Calculated properties

According to r2SCAN, a Ga atom (bonded to 5 O at 1.86 to 2.20 Å) in amorphous Ga-Zn-O with Ga:Zn = 2:1 (no defects, quench #1) (remark: such values missed their lab check; a learned potential made the glass) has a quadrupole coupling C_Q of ⁷¹Ga of -23.7 MHz and a field-gradient asymmetry η of 0.73. According to HSE06 on r²SCAN geometries, a Ga atom (bonded to 4 O; 3.50 Å from the defect) at an O vacancy holding one H (charge +1; as H on metal; the missing O was bonded to 1 In, 1 Ga and 1 Zn; nearest metals Ga at 1.7 Å, Zn at 2.0 Å, In at 2.3 Å, Ga at 2.8 Å and Ga at 3.3 Å) in amorphous InGaZnO4 of low density (5.53 g/cm³) (remark: such values missed their lab check; a learned potential made the glass; includes a lasting rearrangement of the glass) has a quadrupole coupling C_Q of ⁷¹Ga of -15.7 MHz.